Simulation summary

Formula & Space group & Case & Functional & Q$_B$(Fe, TS) from Bader charge analysis [e] & m_Fe at the TS [μB] & Relaxation volume ΔV$_{rel}$ at the transition state [Å³] & Minimum Fe-Ni distance at the transition state [Å] & Minimum Fe-Si distance at the transition state [Å] \\
\hline
Ni$_3$Si (trinickel silicide) & Pm$\bar{3}$m, cubic & vacancy-mediated iron diffusion, substitutional on the Ni site, paired with V_Ni & DFT-r2SCAN & 0.33 & 2.60 & 0.9 & 2.29 & 2.50 \\